Dy2Pd2Pb (space group P4/mbm) was studied in DFT (r2SCAN), where its mean Bader charge on dysprosium atoms equals 1.58 e, its mean Bader charge on palladium atoms equals -1.25 e and its mean Bader charge on lead atoms equals -0.66 e.
ZnCo2Cr (space group P4/mmm) was studied in DFT (r2SCAN), where its mean Bader charge on chromium atoms equals 0.62 e, its mean Bader charge on cobalt atoms equals -0.35 e and its mean Bader charge on zinc atoms equals 0.09 e.
MnFePt6 (space group P4/mmm) was studied in DFT (r2SCAN), where its mean Bader charge on manganese atoms equals 1.12 e, its mean Bader charge on iron atoms equals 1.06 e and its mean Bader charge on platinum atoms equals -0.36 e.
Within DFT (r2SCAN), Sn2BiBa3O9 (space group P-3m1) is found to have a mean Bader charge on barium atoms of 1.59 e, a mean Bader charge on bismuth atoms of 2.28 e, a mean Bader charge on tin atoms of 2.53 e and a mean Bader charge on oxygen atoms of -1.35 e.
Within r2SCAN+rVV10, Sr2BiGeS5 (space group Cmc21) is found to have a mean Bader charge on strontium atoms of 1.56 e, a mean Bader charge on bismuth atoms of 1.32 e, a mean Bader charge on germanium atoms of 1.06 e and a mean Bader charge on sulfur atoms of -1.10 e.
Within DFT (r2SCAN), AgCuCa4N2 (space group Amm2) is found to have a mean Bader charge on calcium atoms of 1.38 e, a mean Bader charge on copper atoms of -0.70 e, a mean Bader charge on silver atoms of -0.84 e and a mean Bader charge on nitrogen atoms of -1.99 e.
Within r2SCAN+U+rVV10, VNaK3Cl6 (space group R-3c) is found to have a mean Bader charge on potassium atoms of 0.86 e, a mean Bader charge on sodium atoms of 0.88 e, a mean Bader charge on vanadium atoms of 1.43 e and a mean Bader charge on chlorine atoms of -0.82 e.
Within DFT (r2SCAN), Ag5Ga2Al4 (space group C2/m) is found to have a mean Bader charge on silver atoms of -0.47 e, a mean Bader charge on gallium atoms of -0.35 e and a mean Bader charge on aluminum atoms of 0.77 e.
Within r2SCAN+U, Sr6InCrB6O18 (space group R-3) is found to have a mean Bader charge on strontium atoms of 1.65 e, a mean Bader charge on indium atoms of 2.03 e, a mean Bader charge on chromium atoms of 1.92 e, a mean Bader charge on boron atoms of 2.39 e and a mean Bader charge on oxygen atoms of -1.57 e.
Within r2SCAN+rVV10, Ca11Sb10 (space group I4/mmm) is found to have a mean Bader charge on calcium atoms of 1.39 e and a mean Bader charge on antimony atoms of -1.53 e.
FeGdNaH6 (space group F-43m) was studied in DFT (r2SCAN), where its mean Bader charge on sodium atoms equals 0.83 e, its mean Bader charge on gadolinium atoms equals 1.88 e, its mean Bader charge on iron atoms equals 0.36 e and its mean Bader charge on hydrogen atoms equals -0.51 e.
Ni6GeSi (space group P4/mmm) was studied in DFT (r2SCAN), where its mean Bader charge on nickel atoms equals -0.10 e, its mean Bader charge on germanium atoms equals 0.15 e and its mean Bader charge on silicon atoms equals 0.42 e.
Au3Mg2Ca3 (space group P63/mcm) was studied in DFT (r2SCAN), where its mean Bader charge on calcium atoms equals 1.33 e, its mean Bader charge on magnesium atoms equals 1.43 e and its mean Bader charge on gold atoms equals -2.27 e.
Within DFT (r2SCAN), Ir2Sr2Si (space group C2/c) is found to have a mean Bader charge on strontium atoms of 1.31 e, a mean Bader charge on iridium atoms of -1.63 e and a mean Bader charge on silicon atoms of 0.65 e.
Within DFT (r2SCAN), Ca3Pd4Al2 (space group C2/m) is found to have a mean Bader charge on calcium atoms of 1.39 e, a mean Bader charge on palladium atoms of -1.68 e and a mean Bader charge on aluminum atoms of 1.28 e.
Cu4MgNd (space group F-43m) was studied in DFT (r2SCAN), where its mean Bader charge on neodymium atoms equals 1.29 e, its mean Bader charge on magnesium atoms equals 1.49 e and its mean Bader charge on copper atoms equals -0.69 e.
Within DFT (r2SCAN), Y4BaSi3O13 (space group P63) is found to have a mean Bader charge on barium atoms of 1.59 e, a mean Bader charge on yttrium atoms of 2.30 e, a mean Bader charge on silicon atoms of 3.30 e and a mean Bader charge on oxygen atoms of -1.59 e.
V2In (space group I4/mmm) was studied in DFT (r2SCAN), where its mean Bader charge on vanadium atoms equals 0.29 e and its mean Bader charge on indium atoms equals -0.58 e.
Within DFT (r2SCAN), Ga4In5Cs3 (space group I-4m2) is found to have a mean Bader charge on cesium atoms of 0.69 e, a mean Bader charge on indium atoms of -0.13 e and a mean Bader charge on gallium atoms of -0.35 e.
BaCu2P2O8 (space group P-1) was studied in r2SCAN+U, where its mean Bader charge on barium atoms equals 1.71 e, its mean Bader charge on copper atoms equals 1.30 e, its mean Bader charge on phosphorus atoms equals 3.86 e and its mean Bader charge on oxygen atoms equals -1.50 e.
Within DFT (r2SCAN), Pt2SbSe3 (space group P-3m1) is found to have a mean Bader charge on platinum atoms of -0.11 e, a mean Bader charge on antimony atoms of 0.63 e and a mean Bader charge on selenium atoms of -0.14 e.
Within r2SCAN+rVV10, AmKSiSe4 (space group P21) is found to have a mean Bader charge on potassium atoms of 0.84 e, a mean Bader charge on americium atoms of 1.70 e, a mean Bader charge on silicon atoms of 2.26 e and a mean Bader charge on selenium atoms of -1.20 e.
Within DFT (r2SCAN), Ta2Ni9Cu (space group P4/mmm) is found to have a mean Bader charge on tantalum atoms of 1.36 e, a mean Bader charge on nickel atoms of -0.30 e and a mean Bader charge on copper atoms of 0.02 e.
RbAg2AsS4 (space group I-42m) was studied in r2SCAN+rVV10, where its mean Bader charge on rubidium atoms equals 0.81 e, its mean Bader charge on silver atoms equals 0.45 e, its mean Bader charge on arsenic atoms equals 1.19 e and its mean Bader charge on sulfur atoms equals -0.72 e.
SiI3 (space group R-3) was studied in r2SCAN+rVV10, where its mean Bader charge on silicon atoms equals 1.50 e and its mean Bader charge on iodine atoms equals -0.50 e.
Ni19Tb3B10 (space group C2/m) was studied in DFT (r2SCAN), where its mean Bader charge on terbium atoms equals 1.62 e, its mean Bader charge on nickel atoms equals -0.09 e and its mean Bader charge on boron atoms equals -0.32 e.
Within DFT (r2SCAN), InZnTi2 (space group I4/mmm) is found to have a mean Bader charge on titanium atoms of 0.92 e, a mean Bader charge on zinc atoms of -0.86 e and a mean Bader charge on indium atoms of -0.99 e.
ZrInAgBr6 (space group P-31c) was studied in r2SCAN+rVV10, where its mean Bader charge on silver atoms equals 0.55 e, its mean Bader charge on indium atoms equals 0.79 e, its mean Bader charge on zirconium atoms equals 2.26 e and its mean Bader charge on bromine atoms equals -0.60 e.
Bi2NpMoO8 (space group C2/m) was studied in r2SCAN+U, where its mean Bader charge on bismuth atoms equals 2.03 e, its mean Bader charge on neptunium atoms equals 2.81 e, its mean Bader charge on molybdenum atoms equals 2.40 e and its mean Bader charge on oxygen atoms equals -1.16 e.
Within DFT (r2SCAN), AlGa2BaGe (space group Imm2) is found to have a mean Bader charge on barium atoms of 1.22 e, a mean Bader charge on gallium atoms of -0.44 e, a mean Bader charge on aluminum atoms of 0.94 e and a mean Bader charge on germanium atoms of -1.27 e.
Within r2SCAN+rVV10, CsNaAgBr3 (space group P21/m) is found to have a mean Bader charge on cesium atoms of 0.84 e, a mean Bader charge on sodium atoms of 0.87 e, a mean Bader charge on silver atoms of 0.43 e and a mean Bader charge on bromine atoms of -0.71 e.
PdSrO2 (space group Cmme) was studied in DFT (r2SCAN), where its mean Bader charge on strontium atoms equals 1.59 e, its mean Bader charge on palladium atoms equals 0.78 e and its mean Bader charge on oxygen atoms equals -1.19 e.